{"compound": "hexagonal GaN", "system": "Al-B pair (AlGa–BGa), charge +1, spin 1/2, about Cs symmetry, nucleus: N with 1 Al at 1.89 Å and 2 Ga at 1.94 Å, with the most spin", "method": "DD-PBE0 on HSE06 geometries", "isotropic hyperfine parameter A_iso of ¹⁴N [MHz]": 26.1, "nitrogen-14 anisotropic hyperfine parameter (A∥ − a)/2 [MHz]": 36.4, "¹⁴N nuclear quadrupole coupling constant [MHz]": 4.72, "Voronoi atomic spin population ρ [electrons]": 0.789}
{"compound": "wurtzite AlN", "system": "S-vacancy pair (SN–VAl), charge -1, spin 1/2, about C1 symmetry, nucleus: N with 4 Al at 1.88 to 1.90 Å, 2.89 Å from the atom with the most spin, the higher in isotropic coupling's size of 2 such", "method": "PBEsol on HSE06 geometries", "isotropic hyperfine parameter A_iso of ¹⁴N [MHz]": 2.77, "nitrogen-14 anisotropic hyperfine parameter (A∥ − a)/2 [MHz]": 2.45, "¹⁴N nuclear quadrupole coupling constant [MHz]": 0.12, "Voronoi atomic spin population ρ [electrons]": 0.044}
{"compound": "β-N4Si3", "space_group": "No. 176", "system": "Bi on the Si site (BiSi), charge 0, spin 1/2, about Cs symmetry, nucleus: N with 2 Si at 1.68 to 1.69 Å and 1 Bi at 2.09 Å, 3.48 Å from the atom with the most spin", "method": "HSE06", "remark": "this charge is never the stable one", "isotropic hyperfine parameter A_iso of ¹⁴N [MHz]": 38.4, "nitrogen-14 anisotropic hyperfine parameter (A∥ − a)/2 [MHz]": 8.18, "¹⁴N nuclear quadrupole coupling constant [MHz]": -2.64, "electric field gradient asymmetry parameter": 0.47, "Voronoi atomic spin population ρ [electrons]": 0.145, "local s-channel spin population (PAW-sphere projection) [electrons]": 0.014}
{"compound": "c-BN", "system": "Zn on B's site, charge 0, spin 1/2, about C3v symmetry, nucleus: N with 3 B at 1.50 to 1.53 Å and 1 Zn at 1.81 Å, 2.96 Å from the atom with the most spin, mean of 3 alike", "method": "r²SCAN on HSE06 geometries", "remark": "in a test radical the isotropic part was over 25% off the all-electron value", "isotropic hyperfine parameter A_iso of ¹⁴N [MHz]": 2.23, "nitrogen-14 anisotropic hyperfine parameter (A∥ − a)/2 [MHz]": 2.90}
{"compound": "alpha-quartz GeO2", "space_group": "P3121", "system": "N on O's site next to N on O's site, charge -1, spin 1/2, about C1 symmetry, nucleus: N with 2 Ge at 1.75 Å, part of the defect, 2.83 Å from the atom with the most spin", "method": "PBEsol on HSE06 geometries", "remark": "this charge is never the stable one", "isotropic hyperfine parameter A_iso of ¹⁴N [MHz]": 56.6, "nitrogen-14 anisotropic hyperfine parameter (A∥ − a)/2 [MHz]": 7.02, "¹⁴N nuclear quadrupole coupling constant [MHz]": -3.83, "Voronoi atomic spin population ρ [electrons]": 0.169}
{"compound": "hexagonal La2O3", "system": "Ge-N pair (GeLa–NO), charge +1, spin 1/2, on the O site with 4 La at a mean 2.39 Å, about C1 symmetry, nucleus: N with 1 Ge at 1.83 Å and 4 La at 2.61 to 3.26 Å, part of the defect and with the most spin", "method": "PBEsol on HSE06 geometries", "remark": "this charge is never the stable one", "isotropic hyperfine parameter A_iso of ¹⁴N [MHz]": 18.3, "nitrogen-14 anisotropic hyperfine parameter (A∥ − a)/2 [MHz]": 30.5, "Voronoi atomic spin population ρ [electrons]": 0.706}
{"compound": "rutile O2Sn", "system": "N-Zn pair (NO–ZnSn), charge -2, spin 1/2, about C2v symmetry, nucleus: N with 1 Zn at 2.06 Å and 2 Sn at 2.08 Å, part of the defect and with the most spin", "method": "HSE06", "isotropic hyperfine parameter A_iso of ¹⁴N [MHz]": 26.8, "nitrogen-14 anisotropic hyperfine parameter (A∥ − a)/2 [MHz]": 41.2, "¹⁴N nuclear quadrupole coupling constant [MHz]": 4.28, "electric field gradient asymmetry parameter": 0.40, "Voronoi atomic spin population ρ [electrons]": 0.943, "local s-channel spin population (PAW-sphere projection) [electrons]": 0.021}
{"compound": "Si2N2O", "space_group": "Cmc21", "system": "Al on Si's site next to Al on Si's site, charge -1, spin 1/2, about C1 symmetry, nucleus: N with 2 Si at 1.68 to 1.70 Å and 1 Al at 1.82 Å, 2.85 Å from the atom with the most spin", "method": "HSE06", "isotropic hyperfine parameter A_iso of ¹⁴N [MHz]": 6.03, "nitrogen-14 anisotropic hyperfine parameter (A∥ − a)/2 [MHz]": 1.99, "¹⁴N nuclear quadrupole coupling constant [MHz]": -1.49, "electric field gradient asymmetry parameter": 0.80, "Voronoi atomic spin population ρ [electrons]": 0.036, "local s-channel spin population (PAW-sphere projection) [electrons]": 0.003}
{"compound": "cubic O3Y2", "space_group": "No. 206", "system": "N-vacancy pair (NO–VY), charge -1, spin 1/2, on the Y site with 6 O at a mean 2.28 Å, about C1 symmetry, nucleus: N with 1 O at 1.38 Å and 2 Y at 2.41 to 2.55 Å, part of the defect and with the most spin", "method": "PBEsol on HSE06 geometries", "remark": "this charge is never the stable one", "isotropic hyperfine parameter A_iso of ¹⁴N [MHz]": 17.7, "nitrogen-14 anisotropic hyperfine parameter (A∥ − a)/2 [MHz]": 31.4, "¹⁴N nuclear quadrupole coupling constant [MHz]": -6.48, "Voronoi atomic spin population ρ [electrons]": 0.667}
{"compound": "diamond-cubic Ge", "system": "N-vacancy complex (NGe–VGe), at the measured lattice, charge 0, spin 1/2, about Cs symmetry, nucleus: N with 3 Ge at 1.94 to 1.95 Å, part of the defect, 4.35 Å from the atom with the most spin", "method": "r²SCAN on HSE06 geometries", "remark": "probably depends on the cell's size; sensitive to the k-mesh; in a test radical the isotropic part was over 25% off the all-electron value", "isotropic hyperfine parameter A_iso of ¹⁴N [MHz]": 0.17, "nitrogen-14 anisotropic hyperfine parameter (A∥ − a)/2 [MHz]": 0.13}
{"compound": "monoclinic O2Zr", "space_group": "No. 14", "system": "Al-N pair (AlZr–NO), charge +1, spin 1/2, on the O site with 3 Zr at a mean 2.09 Å, about C1 symmetry, nucleus: N with 1 O at 1.39 Å, 1 Al at 1.93 Å and 1 Zr at 2.24 Å, part of the defect and with the most spin", "method": "DD-PBE0 on HSE06 geometries", "remark": "this charge is never the stable one", "isotropic hyperfine parameter A_iso of ¹⁴N [MHz]": 29.7, "nitrogen-14 anisotropic hyperfine parameter (A∥ − a)/2 [MHz]": 40.9, "¹⁴N nuclear quadrupole coupling constant [MHz]": -6.45, "Voronoi atomic spin population ρ [electrons]": 0.784}